Crystal, Symmetry, System, experiment, Theory, Remark, Result
AgAlGeS4, "I-4, no. 82", "neutral S vacancy (VS), supercell size: 35 atoms", -, HISS+SOC, -, calculated max. energy gap near EF 3.486 eV; calculated E_LUMO − E_HOMO 3.486 eV
ThTa2O7, "P-1, no. 2", "neutral O vacancy (VO) (site 4 of 7), supercell size: 40 atoms", -, DFT-r2SCAN, "doubtful: the moment doesn't fit the electron count, so bands are partly filled on this k-mesh", calculated max. energy gap near EF 2.610 eV; calculated E_LUMO − E_HOMO 0.000 eV
ordered Hg0.6Zn0.4Te, "Cm, no. 8", "Zn-site vanadium, substitution level 1/6", -, HISS, -, calculated max. energy gap near EF 0.950 eV; calculated E_LUMO − E_HOMO 0.950 eV; total spin magnetic moment of the cell 3 μ_B; maximum local spin moment 2.751 μ_B
Ga5Al2As2Sb5, P1, "neutral Ga vacancy (site 2 of 5), 28-atom cell", -, DFT-r2SCAN, -, calculated max. energy gap near EF 0.510 eV; calculated E_LUMO − E_HOMO 0.000 eV
YVO4, "I41/amd, no. 141", "vanadium-site Ir (Ir_V), substitution level 1/6", undoped YVO4 (I41/amd): band gap 3.8 eV, DFT-r2SCAN, doubtful, calculated max. energy gap near EF 1.664 eV
wurtzite MgSe, P63mc, "Ca substituting for Mg, 1 in 18", "undoped MgSe (zinc blende, F-43m): band gap 4.05 eV (300 K)", GW (G0W0@r2SCAN), -, calculated max. energy gap near EF 4.285 eV; calculated E_LUMO − E_HOMO 4.285 eV
RbPS3, Immm, -, -, DFT-HSE06, -, calculated max. energy gap near EF 2.928 eV; calculated E_LUMO − E_HOMO 2.928 eV
ordered AlP0.75As0.125Sb0.125, "Amm2, no. 38", -, -, DFT-HSE06, -, calculated max. energy gap near EF 1.554 eV; calculated E_LUMO − E_HOMO 1.554 eV
BaCaZnS3, "Cmcm, no. 63", "neutral S vacancy (VS) (5-fold site), supercell size: 36 atoms", -, DFT-HSE06, -, calculated max. energy gap near EF 1.865 eV; calculated E_LUMO − E_HOMO 1.865 eV
Sr3MoO6, P21/c, -, -, DFT-HSE06, -, calculated max. energy gap near EF 3.779 eV; calculated E_LUMO − E_HOMO 3.779 eV
Cs3TeO4F, P-43m, "S substituting for O, 1 in 16", -, DFT-HSE06, -, calculated max. energy gap near EF 4.410 eV; calculated E_LUMO − E_HOMO 4.410 eV
Sc2SSe2, "Immm, no. 71", -, -, r2SCAN+rVV10, -, calculated max. energy gap near EF 0.665 eV; calculated E_LUMO − E_HOMO 0.665 eV
Hf3S5Te, "P31m, no. 157", -, -, HSE06+D3(BJ), -, calculated max. energy gap near EF 1.536 eV; calculated E_LUMO − E_HOMO 1.536 eV
P2WO8, "P-1, no. 2", -, -, DFT (LDA), -, calculated max. energy gap near EF 2.041 eV; calculated E_LUMO − E_HOMO 2.041 eV
ordered In0.125Ga0.875P0.625As0.375, "Pm, no. 6", "neutral As on the P site (AsP) (site 3 of 5), supercell size: 32 atoms", -, DFT-PBEsol, -, calculated max. energy gap near EF 0.845 eV; calculated E_LUMO − E_HOMO 0.845 eV
AlN, "R3m, no. 160", "N-site P (PN) (site 2 of 5), substitution level 1/35", "undoped AlN (wurtzite, P63mc): band gap 6.2 eV (298 K)", RS-DDH, -, calculated max. energy gap near EF 4.939 eV; calculated E_LUMO − E_HOMO 4.939 eV